| formula | symmetry | case | theory | remark | polycrystalline P-wave velocity [km s⁻¹] | transverse elastic wave velocity in the polycrystal [km s⁻¹] | Debye temperature from elastic constants [K] | lab value |
|---|---|---|---|---|---|---|---|---|
| B4AlP3As2 | Imm2 | - | DFT-r2SCAN | - | 8.844 | 5.575 | 756.4 | - |
| InAl4AsPSb3 | P1 | P1 order with 80% unlike pairs | PET-OMAD-S+D3(BJ) (machine-learned potential) | - | 4.670 | 2.480 | 279.2 | - |
| Ca6TaSO7 | F-43m | - | CHGNet 0.3.0 (machine-learned potential) | - | 5.324 | 2.684 | 351.3 | - |
| VCrMnGe | F-43m | - | PET-OMat-S (machine-learned potential) | - | 6.193 | 3.548 | 505.5 | - |
| Ba3GeO | Pm-3m | - | DFT (LDA) | - | 3.854 | 2.225 | 239.1 | - |
| Mn3Si | Pm-3n | - | PET-OMat-S (machine-learned potential) | - | 7.040 | 4.090 | 607.8 | - |
| Ni2CuAl4 | I4/mmm | - | DFT-r2SCAN | doubtful | 6.455 | 3.632 | 507.5 | - |
| TiNbCo2Cu | P4_2/mnm | - | DFT-PBEsol | - | 5.769 | 2.664 | 377.9 | - |
| MgZrIrIn | F-43m | - | SevenNet-0 (machine-learned potential) | - | 4.055 | 1.161 | 148.8 | - |
| V4N | Pm-3m | - | MACE-MPA-0 (machine-learned potential) | - | 6.385 | 2.346 | 343.6 | - |
| Pb6SnO8 | Fm-3m | - | N12 | - | 3.963 | 2.130 | 270.8 | - |
| NbRuCoAl | Pmmm | - | DFT-HSE06 | - | 6.415 | 3.591 | 492.9 | - |
| Au7Ge | Fm-3m | - | PET-OMat-S (machine-learned potential) | - | 2.565 | 0.315 | 40.89 | - |
| CoPt2Cu | P4/mmm | - | DFT-PBEsol | - | 4.812 | 2.516 | 355.5 | - |
| Pt3Ni3Zn2 | Pmmm | - | DFT-PBEsol | - | 4.693 | 2.292 | 327.4 | - |
| CrRu3 | Pm-3m | - | PET-OMat-S (machine-learned potential) | - | 6.273 | 3.448 | 482.1 | - |
| Cs2NaAgF6 | Fm-3m | - | DFT (LDA) | - | 3.840 | 1.825 | 242.9 | - |
| tantalum | Pm-3n | - | SevenNet-l3i5 (machine-learned potential) | - | 3.770 | 1.536 | 195.0 | Ta (Im-3m): longitudinal speed of sound = 4.113 km/s (298 K, quasi-isotropic), transverse speed of sound = 2036 m/s (293 K); Ta (bcc, Im-3m): Debye temperature = 245 K (calorimetric, approximate) |
| NiZnGe6N6 | Fm-3m | - | PET-OMat-S (machine-learned potential) | - | 3.915 | 1.555 | 165.3 | - |
| PbSnS3 | Pm-3m | at 12 GPa | SevenNet-0 (machine-learned potential) | - | 4.957 | 2.496 | 297.3 | - |
| Li2CuIn | F-43m | - | MACE-MPA-0 (machine-learned potential) | - | 3.984 | 2.326 | 304.9 | - |
| Ca8Pt | Fm-3m | - | PET-OMat-S (machine-learned potential) | - | 3.617 | 1.973 | 192.8 | - |
| TaPd7 | Fm-3m | - | PET-MAD-S 1.6 (machine-learned potential) | - | 4.721 | 2.429 | 327.3 | - |
| IrPt | R-3m | - | DFT-r2SCAN | - | 4.834 | 2.510 | 340.8 | - |
| ordered W0.25Mo0.75 | Fm-3m | at 5 GPa | optB88-vdW | - | 6.110 | 3.235 | 429.7 | - |
| La2GaTe | R-3m | - | DFT-PBEsol | - | 3.650 | 1.856 | 196.5 | - |
| Ir7Ag | Fm-3m | - | MACE-MPA-0 (machine-learned potential) | - | 5.376 | 2.934 | 398.8 | - |
| Cu9Se8 | Fm-3m | - | SevenNet-l3i5 (machine-learned potential) | - | 3.338 | 1.089 | 137.5 | - |
| CsCl-type uranium arsenide | - | - | MACE-MPA-0 (machine-learned potential) | - | 3.386 | 1.500 | 181.9 | - |
| MnZnF4 | P-1 | - | DFT-PBEsol | not the ground state | 5.327 | 2.473 | 361.6 | - |
| In3GaP3Sb | Amm2 | - | DFT-HSE06 | - | 4.749 | 2.665 | 296.4 | - |
| Cr2TaHfC4 | P2/m | - | DFT-HSE06 | not the ground state | 7.069 | 4.356 | 654.2 | - |